Computed values

rev-vdW-DF2 predicts that a sheet of S3SeW2 in No. 6 (number of layers: 2) (remark: doubtful) has an electron affinity of 4.08 eV.